DFT results

bilayer of a-SiO<sub>2</sub> on top of a-InGaZnO<sub>4</sub>, Ga atom (bonded to 4 O at 1.81 to 1.91 Å; 3.8 Å from the defect's centre; 2.8 Å into the amorphous InGaZnO4 from the interface) at interstitial O (charge +2; 6.2 Å into the amorphous InGaZnO4 from the interface) in a stack | HSE06 ΔSCF (remark: atoms' shifts narrowly missed their lab check; one small model of the interface; includes a wider rearrangement of the stack; an unsure alignment; atoms move off their sites) | Ga 2p chemical shift relative to the same atom in the absence of the defect: 0.31 eV
reactant complex of the gas-phase abstraction Rh(EtCp)(CO)2 + OH → Rh(cyclo[C(CHCH3)CHCHCHCH])(CO)2 + H2O, doublet | r2SCAN-D4//ωB97X-D3(BJ) (remark: not checked against measurements) | ΔH(298 K) relative to separated reactants: -81.1 kJ mol⁻¹